First-principles data

Calculations on AgAlSnTe4 in I-4 with r2SCAN+rVV10 and r2SCAN yield a most intense Raman peak of 126 cm^-1, an integrated intensity of the strongest Raman line as a percentage of the total of 33, a differential Raman cross section per unit volume of the strongest line of 25000 ×10⁻⁹ per cm per sr, a sum of the scattering efficiencies of all Raman lines of 74000 ×10⁻⁹ per cm per sr and an average electronic dielectric constant of 9.63.

With r²SCAN, we obtain for ScOF in P21/c (at 300 K) a median free path ℓ of the phonons that carry heat of 8.9 nm, a median heat-carrier speed of 3.2 km/s and a median lifetime of the phonons responsible for heat conduction of 3.0 ps.

With r²SCAN, we obtain for Sr3Ga10GeO20 in C2/m (remark: has imaginary modes) a maximum imaginary frequency in the phonon spectrum (given as negative) of -40 cm^-1, a maximum phonon frequency of 854 cm^-1 and a highest zone-center longitudinal optical phonon frequency of 852 cm^-1.

Calculations on alpha-MgPd3 with r²SCAN yield a highest phonon energy ħω_max of 32 meV.